Calculated properties

| Formula | Symmetry | Case | Theory | Remark | Result |
|---|---|---|---|---|---|
| SiO2 on (001) silicon (model 2) | - | Si atom (bonded to 2 O at 1.58 to 1.59 Å, 1 H at 1.67 Å and 1 Si at 2.34 Å; bonded to the added H; 1.1 Å into the Si from the interface) at a regular Si-Si bond with added H (charge +1; 1.9 Å into the Si from the interface) in a stack | PBEsol ΔSCF on HSE06 geometries | atoms' shifts narrowly missed their lab check; one small model of the interface; the frozen core made Si's shifts 12% too large in test molecules | binding-energy shift of the Si 2p photoemission line from its mean position in the defect-free Si interior 2.43 eV; Si 2p core-level shift in the initial-state approximation, relative to the average for atoms inside the silicon in the absence of the defect 1.92 eV; Si 2p final-state shift, referenced to the mean peak position in the interior of the pristine Si 0.51 eV |
| diamond cubic Si | #227 | Se substitutional (SeSi), charge 0, atom: Si with 3 Si at 2.34 Å and 1 Se at 2.51 Å, 2.5 Å from the defect | PBEsol ΔSCF on r2SCAN geometries | such values missed their lab check; one k-point can split like atoms by about 0.3 eV; the frozen core may make Si's shifts 10 to 20% too large | E_B(Si 2p) − E_B(Si 2p, perfect crystal) 0.27 eV |